Computed values

When 2H-SiC (-0.8% uniaxial strain along [1-100]) is calculated with DFT-LDA, the computed electronic band gap is 2.1 eV. Measurements on unstrained SiC (2H, P63mc) find a band gap of 3.2 eV.